Computed values

compound & space group & case & theory & remark & D(E) averaged from about 0.4 eV below to about 0.4 eV above EF [states/eV per atom] \\
\hline
La4PdAg3 & Pmm2 & neutral La interstitial, 32-atom cell & GGA-PBEsol & - & 0.984 \\
monoclinic AgAu3Sn & No. 15 & neutral vacancy on the Ag sublattice, simulation box of 30 atoms & r²SCAN & doubtful: this method may have relaxed the cell to another structure than the given one & 0.292 \\